{"compound": "initially bare MgO(100), after replacing 2.8 O per nm² by 2 Br each", "system": "reaction O(surface) + 2 HBr(g) → 2 Br(surface) + H2O(g), surface unit cell of 1.41 nm²", "method": "r2SCAN+rVV10", "remark": "not checked against measurements; a rebuilt layer, which a real surface needn't reach", "mean reaction energy (from zero up to this coverage) [eV]": -1.06, "mean reaction energy (from 0.7 per nm² up to this coverage) [eV]": -1.09}